DFT results

## one F atom replacing one O atom in a-InGaZnO$_4$ at a reduced density of 5.24 g/cm³, average over sites
HSE results
remark: a learned potential made the glass; not checked against measurements
reaction energy of filling the O vacancy (negative if favourable) (from ½F2, charge 0 when empty and +1 when filled, Fermi level at the conduction band minimum): -4.18 eV
reaction energy of filling the O vacancy (negative if favourable) (from ½F2, charge +2 when empty and +1 when filled, Fermi level at the conduction band minimum): -4.62 eV